crystal  case  functional  remark  Arrhenius activation energy of the reaction from the adsorbed state (250 °C) [eV]  log10 of the rate constant of the reaction from the adsorbed state in s⁻¹ (250 °C)  log10 of the reverse rate constant in s⁻¹ (250 °C)  Arrhenius activation energy of desorption of the gaseous product (250 °C) [eV]  log10 of the rate constant of desorption of the gaseous product in s⁻¹ (250 °C)  log10 of the reaction probability per collision (250 °C)
amorphous HfO2 with 6.7 OH per nm²  reaction O-H* + GaMe3 → O-GaMe2* + CH4 (GaMe3 = trimethylgallium) at a full inhibitor layer of butanethiol (bound by BuSH + OH* → C4H9S* + H2O; 3.3 per nm²), less one molecule per cell,, 1.19 nm² cell, gas at 10 Pa  transition-state theory on rev-vdW-DF2//r2SCAN+rVV10  not checked against measurements; one patch of a glass that a learned potential made; with estimated vibrations  0.86  4.8  1.9  0.01  12.5  -6.6